Calculated properties

Formula  Case  Theory  Remark  Result
Ni at the coincidence interface of Ru(0001) with TiN(001)  substituting for Ru 1.1 Å from the interface plane, one solute atom per 1.01 nm², matched at 16:11 surface cells, rotated by 4.3°, TiN strained by 3.1% and -0.2%  DFT-r2SCAN  not checked against measurements; an idealized interface, with no sites tried inside the TiN  energy of the segregated solute minus that of the solute on a substitutional site in bulk Ru -0.64 eV
Cr impurity at the (202̄1) symmetric tilt boundary with [12̄10] tilt axis in hexagonal close-packed Ru  one solute atom per 0.72 nm²  DFT-r2SCAN  this method missed its lab check  min E_seg vs. substitutional solute in bulk Ru (E_seg < 0: segregation favored) -0.16 eV
interfacial Zn at coincident Ru(0001)/TaN(0001) (WC type, N-terminated)  substituting on the most open Ru site, one solute atom per 1.01 nm², matched at 16:13 surface cells, rotated by 13.9°, TaN strained by 2.2% and 2.2%  DFT-r2SCAN  not checked against measurements; an idealized interface, with no sites tried inside the TaN  energy of the segregated solute minus that of the solute on a substitutional site in bulk Ru -0.22 eV